Q: What does r²SCAN give for the wurtzite zinc(II) oxide(21-30) surface (outermost layer ZnO, subsurface ZnO)?
A: The mean of the two principal surface stresses (tension positive) is -0.9 N/m.

Task: estimate the r²SCAN result for the (11-26) surface of NiTi3S6 [R-3] (ending in 3 S over NiTi3).
Answer: mean of the two principal surface stresses (tension positive) -0.1 N/m

Task: estimate the r²SCAN result for the D022 tantalum trialuminide(112) surface (outermost layer TaAl3, subsurface TaAl3).
Answer: mean of the two principal surface stresses (tension positive) 2.6 N/m

Q: What does r²SCAN give for the Co2ZnGa(112) surface [I4/mmm] (outermost layer Co2ZnGa, subsurface Co2ZnGa)?
A: The mean of the two principal surface stresses (tension positive) is 2.1 N/m.

Q: What does r²SCAN give for the (10-11) surface of Rb4Au7Sn2 [R-3m] (ending in half a plane of Au over RbAu)?
A: The mean of the two principal surface stresses (tension positive) is 0.4 N/m.

Q: What does r²SCAN give for a (001) slab of rorisite (calcium chloride fluoride) [P4/nmm] (outermost layer Cl, subsurface Ca)?
A: The mean of the two principal surface stresses (tension positive) is 1.3 N/m.

Q: What does r²SCAN give for a (111) slab of PbZrF6 (lead hexafluorozirconate) [Cmme] (outermost layer a half layer of F, subsurface F, a half layer of F and Pb)?
A: The mean of the two principal surface stresses (tension positive) is 0.5 N/m.

Q: What does r²SCAN give for the RhIr3(101) surface [I4/mmm] (outermost layer a half layer of Rh, subsurface Ir)?
A: The mean of the two principal surface stresses (tension positive) is 3.3 N/m.

Q: What does r²SCAN give for the Ba2AgSi3(011) surface [Fddd] (outermost layer Ag, subsurface Si)?
A: The mean of the two principal surface stresses (tension positive) is 0.3 N/m.

Task: estimate the r²SCAN result for the β-NiGa(111) surface (outermost layer a half layer of Ni, subsurface Ga).
Answer: mean of the two principal surface stresses (tension positive) 3.3 N/m

Task: estimate the r²SCAN result for the WAl12(100) surface [Im-3] (outermost layer 4 Al, subsurface WAl4).
Answer: mean of the two principal surface stresses (tension positive) 0.9 N/m

Task: estimate the r²SCAN result for the Sc2CuAu(110) surface [Fm-3m] (outermost layer Sc2CuAu, subsurface Sc2CuAu).
Answer: mean of the two principal surface stresses (tension positive) 1.9 N/m